Computed values

Within r2SCAN, an H atom (neighbours Zn at 1.59 Å (which has 3 O), In at 1.93 Å (5 O); nearest O at 2.67 and 2.70 Å) at interstitial H (charge -1; as H on metal; nearest metals Zn at 1.6 Å, In at 1.9 Å, Zn at 2.6 Å, Ga at 3.0 Å and In at 3.3 Å) in non-crystalline InGaZnO4 (remark: such values missed their lab check, which had only other elements; a learned potential made the glass; usually not the lowest form at this charge) is found to have a ²H C_Q of 0.077 MHz and a η_Q of 0.18.
Within r2SCAN, 4H-SiC:Ge (P63mc, [Ge] = 3.0×10²¹ cm⁻³, 6.25% of Si sites) (periodically repeated neutral dopants, h site coordinated by 4 C, r2SCAN lattice constants of the pristine host, site symmetry 3m, no SOC) (remark: not checked against measurements; another form is close in energy, and other methods may prefer it) is found to have a doping-induced energy shift of the bottom level of the split CB edge manifold of -0.003 eV, a fraction of conduction-band-edge spectral weight in the lowest of the split levels of 27 %, a ΔE of the second-lowest split CBM level (doped minus undoped) of 0.060 eV, a spectral weight of the second-lowest sublevel of the split CBM of 58 %, a ΔE on doping (3rd-lowest sublevel of the split CB edge) of 0.229 eV and a spectral weight of the third-lowest level into which the conduction band edge splits of 13 %.